formula, space group, system, theory, remark, result
KIrTe2, No. 166, carriers: electrons, "full matrix elements in PBEsol, on HSE06's bands", -, electron mobility μe (full matrix elements) 540 cm² V⁻¹ s⁻¹
KYTe2, No. 166, carriers: electrons, "full matrix elements in PBEsol, on HSE06's bands", -, electron mobility μe (full matrix elements) 52 cm² V⁻¹ s⁻¹
Zn2AsN3, Cmc21, carriers: electrons, "full matrix elements in PBEsol, on HSE06's bands", -, electron mobility μe (full matrix elements) 780 cm² V⁻¹ s⁻¹
ilmenite-type CaSnO3, -, carriers: electrons, "full matrix elements in PBEsol, on HSE06's bands", -, electron mobility μe (full matrix elements) 150 cm² V⁻¹ s⁻¹
LiTaIrGa, No. 216, carriers: electrons, "full matrix elements in PBEsol, on HSE06's bands", -, electron mobility μe (full matrix elements) 310 cm² V⁻¹ s⁻¹
Be2Si2C3, No. 119, carriers: electrons, "full matrix elements in PBEsol, on HSE06's bands", -, electron mobility μe (full matrix elements) 1600 cm² V⁻¹ s⁻¹
BeP2, No. 15, carriers: electrons, "full matrix elements in PBEsol, on HSE06's bands", -, electron mobility μe (full matrix elements) 460 cm² V⁻¹ s⁻¹
CuAlTeSe, No. 24, carriers: electrons, "full matrix elements in PBEsol, on HSE06's bands", -, electron mobility μe (full matrix elements) 1600 cm² V⁻¹ s⁻¹
ordered In0.4Al0.6Sb, No. 5, carriers: electrons, "full matrix elements in PBEsol, on HSE06's bands", not converged, electron mobility μe (full matrix elements) 2100 cm² V⁻¹ s⁻¹
Si11As4, No. 216, carriers: both, "full matrix elements in PBEsol, on HSE06's bands", -, electron mobility μe (full matrix elements) 1000 cm² V⁻¹ s⁻¹; hole mobility calculated with full matrix elements 120 cm² V⁻¹ s⁻¹
TlErSe2, No. 166, -, "full matrix elements in PBEsol, on HSE06's bands", -, electron mobility μe (full matrix elements) 19 cm² V⁻¹ s⁻¹
BS, No. 164, carriers: electrons, "full matrix elements in PBEsol, on HSE06's bands", -, electron mobility μe (full matrix elements) 190 cm² V⁻¹ s⁻¹